First-principles data

We ran r²SCAN+rVV10 on C15H17NO4 in P21 and found that its nitrogen electric field gradient (V_zz) is -13.2 ×10²¹ V/m², its electric field gradient asymmetry η at the nitrogen nucleus is 0.04, its absolute value of eQV_zz/h at the nitrogen nucleus is 6.54 MHz and its highest nuclear quadrupole resonance frequency of nitrogen is 4.98 MHz. When K2Zr(C2O4)3·2H2O in C2/c is calculated with r²SCAN+rVV10, the calculated band gap is 3.15 eV. We ran r²SCAN+rVV10 on the rubidium uranium plutonium selenide Rb4U3PuSe8 in R-3m and found that its ΔH_f is -1.68 eV atom⁻¹. We ran r²SCAN shifted to the HSE06 gap on Mg3BeAl8O16 in P63mc and found that its direct optical absorption onset E_onset at 1 μm⁻¹ is 7.30 eV, its calculated E_onset − E_g is 0.03 eV, its direct optical absorption onset E_onset at 10 μm⁻¹ is 7.96 eV, its absorption coefficient at 589 nm from direct transitions is 0.00 per μm and its photovoltaic efficiency limit of a 0.5 μm film from direct optical transitions is 0.0 %. We ran r²SCAN on the silver zinc fluoride Ag3Zn4F12 in Im-3 and found that its G is 29.7 GPa, its E is 81.0 GPa, its Poisson coefficient is 0.37, its mass per unit volume is 5.52 g cm⁻³, its B is 101 GPa and its universal anisotropy is 0.00. We ran r²SCAN+rVV10 on the thallium cerium copper selenide TlCeCuSe3 in Cmcm and found that its average volume of thallium atoms by Bader partitioning is 29.5 Å3, its average volume of cerium atoms by Bader partitioning is 19.1 Å3, its average volume of copper atoms by Bader partitioning is 14.3 Å3 and its average volume of selenium atoms by Bader partitioning is 31.1 Å3. We ran r²SCAN on BaCuScSeS2 in Cmcm and found that its r²SCAN energy gap without spin-orbit interaction is 0.97 eV. When the yttrium americium oxide Y6AmO12 in R-3 is calculated with r²SCAN, the effective density of states in the valence band at 300 K is 6.4e+20 cm⁻³, the spacing between the uppermost valence band and the next one of like spin is 0.00 eV and the ΔE to VB top of opposite spin is 0.21 eV. We ran r²SCAN on DyPdTl in P-62m and found that its C11 is 140 GPa, its C12 is 84.6 GPa, its C13 is 75.7 GPa, its C33 is 108 GPa and its C44 is 35.9 GPa. When the Mg-Mn-Ir-Ga compound MgMnIr4Ga2 in P4/mmm is calculated with r²SCAN, the n(Mn 3d) per atom summed over filled states is 5.5, the E_F-referenced center of mass of the occupied Mn 3d partial DOS is -3.06 eV, the n(Ir 5d) per atom summed over filled states is 8.2, the E_F-referenced center of mass of the occupied Ir 5d partial DOS is -3.08 eV, the n(Ga 4s) per atom summed over filled states is 1.2 and the E_F-referenced center of mass of the occupied Ga 4s partial DOS is -7.96 eV. We ran r²SCAN on the lanthanum indium germanide La4In3Ge in Pmm2 and found that its electronic DOS at the Fermi energy is 0.51 per eV per atom. We ran r²SCAN on the Ag-Zn-Ga compound Ag4Zn4Ga in I4/mmm and found that its cell volume per atom is 15.7 Å³/atom. When the lanthanum platinum aluminum silicide La2Pt4AlSi3 in P-4m2 is calculated with r²SCAN, the K_0 is 148 GPa. When Mg3Si9B36C in R3m is calculated with r²SCAN shifted to the HSE06 gap, the refractive index extrapolated to infinite wavelength is 2.97, the electronic part of the relative permittivity (ε_el) is 8.84, the refractive index at a wavelength of 589 nm is 3.25, the Δn (long-wavelength limit) is 0.068, the Δn(589 nm) is 0.131 and the direct optical absorption onset E_onset at 1 μm⁻¹ is 2.17 eV. We ran r²SCAN+U shifted to the HSE06 gap on the nickel palladium plutonium oxide NiPdPuO6 in P-31c and found that its calculated E_onset − E_g is 0.13 eV, its direct optical absorption onset E_onset at 10 μm⁻¹ is 2.13 eV, its absorption coefficient at 589 nm from direct transitions is 0.00 per μm and its photovoltaic efficiency limit of a 0.5 μm film from direct optical transitions is 18.1 %. When the magnesium rhodium antimonide Mg4Rh7Sb6 in Im-3m is calculated with r²SCAN (remark: metallic, and in good metals electrons carry most of the heat), the B/G is 1.94, the longitudinal wave velocity is 5.11 km s⁻¹, the shear sound velocity is 2.82 km s⁻¹, the v_m is 3.15 km s⁻¹, the Debye temperature θ_D is 357 K and the minimum lattice thermal conductivity is 0.87 W/m-K. We ran r²SCAN on the Sr-Ag-Ga compound Sr3Ag2Ga7 in R-3m and found that its plasma frequency ω_p is 5.15 eV, its root mean square (RMS) electron velocity on the Fermi surface is 7.56 ×10⁵ m/s, its resistivity–mean free path product (ρλ) is 15.0 ×10⁻¹⁶ Ω m², its plasma frequency along the direction where it is lowest is 4.27 eV, its highest plasma frequency ω_p in any direction is 5.54 eV and its ρλ along the most favorable axis is 13.4 ×10⁻¹⁶ Ω m². We ran r²SCAN on La10S19 in P42/n and found that its convex hull distance ΔE_hull is 0.0 meV atom⁻¹, its crystal binding energy relative to isolated atoms is 5.51 eV atom⁻¹ and its mass per unit volume is 4.82 g cm⁻³. When the chromium copper antimonide Cr2Cu3Sb4 in P63/mmc is calculated with r²SCAN, the magnetic moment per atom is 0.00 μ_B/atom. When the Rh-Pt-In compound RhPt3In in Cmcm is calculated with r²SCAN, the mean Bader effective charge Q_B of Rh is -0.05 e, the mean Bader effective charge Q_B of Pt is -0.34 e and the mean Bader effective charge Q_B of In is 1.05 e. We ran r²SCAN+rVV10 on C16H12Cl2O3 in Cc and found that its nearest-neighbour bond length d(H–O) is 0.97 Å, its nearest-neighbour bond length d(C–H) is 1.08 Å, its nearest-neighbour bond length d(C–O) is 1.22 Å, its C–C nearest-neighbor distance is 1.39 Å and its nearest-neighbour bond length d(C–Cl) is 1.73 Å. When the Ba-Y-Ni-Ga compound BaY2Ni4Ga2 in C2/m is calculated with r²SCAN, the K_0 is 83 GPa. When the barium lead copper fluoride BaPbCu2F8 in I422 is calculated with r²SCAN shifted to the HSE06 gap, the n_o(589 nm) is 1.59 and the refractive index along the c axis at 589 nm is 1.61. We ran r²SCAN on the vanadium ruthenium silicide V2Ru3Si in Cmmm and found that its plasma frequency ω_p is 2.86 eV, its root mean square (RMS) electron velocity on the Fermi surface is 2.80 ×10⁵ m/s, its resistivity–mean free path product (ρλ) is 18.1 ×10⁻¹⁶ Ω m², its plasma frequency along the direction where it is lowest is 2.31 eV, its highest plasma frequency ω_p in any direction is 3.44 eV and its ρλ along the most favorable axis is 12.6 ×10⁻¹⁶ Ω m².